Simulation summary

crystal  symmetry  case  theory  remark  result  expt.
VZr2Se3S3  P1  -  rVV10  -  formation energy -1.22 eV/atom  -
AlCuNiZr  F-43m  +0.75% equibiaxial strain in (001)  hybrid DFT (HSE06)  without LO-TO splitting  highest zone-center phonon frequency 279 cm-1  -
Ca2CdIBr5  Cm  -  HSE06+D3(BJ)  -  calculated band gap 3.75 eV  -
FrAu2CuSe2  C2/m  +2% uniaxial strain along [010], other dimensions held  hybrid DFT (HSE06)  -  calculated smallest direct gap 2.510 eV  -
Li4Rb4TeSe3  I4mm  -  mBEEF  doubtful  hole mass (harmonic mean over directions) 1.050 m_e  -
PtMoHf2  Fm-3m  -  PBEsol+DMFT  -  largest lasting moment of a d shell in the paramagnet 0.027 μB; largest instantaneous moment of a d shell 1.640 μB; mass enhancement of the quasiparticles 1.022  -
NbPt  P2/m  -  DFT (PBEsol)  -  volume 15.9 Å³/atom  -
Ta2Os  P-3m1  -  SevenNet-l3i5 (machine-learned potential)  -  volume 16.9 Å³/atom  -
La2LuAlS6  R3  -  DFT (r2SCAN)  -  formation energy -2.11 eV/atom  -
Te2O3F2  P-1  -1% equibiaxial strain in (001)  r2SCAN+D3(BJ)  -  energy relative to the unstrained cell 0.694 meV/atom; mean in-plane stress, positive in tension -0.791 GPa  -
Hf3CuN4  Pm-3m  -  OFR2  -  volume 11.0 Å³/atom  -
ZnCd3Te4  Pmm2  -  hybrid DFT (HSE06)  without LO-TO splitting  highest zone-center phonon frequency 169 cm-1  -
CuIrSc  Cmcm  -  PET-OMAD-S (machine-learned potential)  -  shear modulus (Hill average) 54.84 GPa; Young's modulus (Hill average) 146.7 GPa; Poisson's ratio (Hill average) 0.337; longitudinal speed of sound in a polycrystal 4.580 km/s; transverse speed of sound in a polycrystal 2.270 km/s; elastic Debye temperature 303.3 K  -
GaTaTiC  P-3m1  +1.5% equibiaxial strain in (0001)  MACE-MPA-0 (machine-learned potential)  without LO-TO splitting  highest zone-center phonon frequency 565 cm-1  -
MgAgKSeS  P-1  -  r2SCAN+D3(BJ)  doubtful: it includes the strain energy of another functional's geometry  formation energy -1.12 eV/atom  -
CaNiC2  Amm2  -  DFT (r2SCAN)  -  density of states within about 0.2 eV of the Fermi level 0.113 states/eV per atom  -
Li2SiS3  Cmc21  at 2 GPa  DFT (PBEsol)  -  volume 18.4 Å³/atom  -
AuAgCl6  P312  -  hybrid DFT (HSE06)  -  calculated smallest direct gap 0.911 eV; hole mass (harmonic mean over directions) 0.841 m_e  -
PbZn2SeTe2  Cm  -  DFT (r2SCAN)  -  mean electron effective mass 0.52 m_e  -
akimotoite (MgSiO3)  -  -  hybrid DFT (HSE06)  -  calculated smallest direct gap 8.301 eV  MgSiO3 (enstatite, Pbca): band gap 8.8 eV (300 K, normal-incidence specular reflectance)
MgBaPH  P6_3mc  -1% equibiaxial strain in (0001)  r2SCAN+D3(BJ)  -  energy relative to the unstrained cell 1.666 meV/atom; mean in-plane stress, positive in tension -1.110 GPa  -
PdKRb2Cl2F4  I4/m  -  DFT (r2SCAN)  doubtful: the cell and its end members may not have kept one structure  energy of mixing from Rb2KPdF6 and Rb2KPdCl6 in the I4/m structure 29.76 meV/atom  -
TiLa2SnO6  P2_1/c  -  DFT (PBEsol)  -  volume 14.1 Å³/atom  -
Al2PdHf  P4/mmm  -  DFT (PBEsol)  -  phonon-limited resistivity at 300 K 13.3 μΩ cm  -
Y2Cu2GeSn  P-6m2  -  DFT (r2SCAN)  -  elastic constant C33 98.04 GPa; elastic constant C44 55.79 GPa; Poisson's ratio (Hill average) 0.249; longitudinal speed of sound in a polycrystal 4.846 km/s; transverse speed of sound in a polycrystal 2.800 km/s; elastic Debye temperature 337.9 K  -
Ba2SrB2O6  R-3m  -  hybrid DFT (HSE06)  -  calculated band gap 5.22 eV  -
Ti2HfO6  P-31m  -  DFT (PBEsol)  -  formation energy -3.24 eV/atom  -
Nb3TiS5Se3  P3m1  -  DFT (PBEsol)  -  density of states within about 0.4 eV of the Fermi level 0.509 states/eV per atom  -
WVGe2Si2  P4mm  -  hybrid DFT (HSE06)  doubtful: it includes the strain energy of another functional's geometry  formation energy -0.22 eV/atom  -
Ta4CN  I-4m2  -  AM05  -  density of states within about 0.2 eV of the Fermi level 0.750 states/eV per atom  -
Mn3Si  Fm-3m  under uniaxial strain of -3.6% in the [001] direction, other dimensions fixed  PET-OMat-S (machine-learned potential)  -  energy relative to the unstrained cell 16.56 meV/atom; uniaxial stress, positive in tension -14.00 GPa  -
K2MnCl4Br2  I4/mmm  +2.4% biaxial strain in the (001) plane, other dimensions held  DD-r2SCANH  -  largest spin moment on one atom 3.558 μB  -